Mg2Cu (Fddd)
functional: DFT (r2SCAN)
remark: −0.15 eV and −0.48 eV on other faces
adsorption energy of Cl less that of OH by r2SCAN: -0.174 eV

LiMg2 (I4/mmm)
functional: DFT (r2SCAN)
remark: −0.35 eV and −0.37 eV on other faces
adsorption energy of Cl less that of OH by r2SCAN: -0.923 eV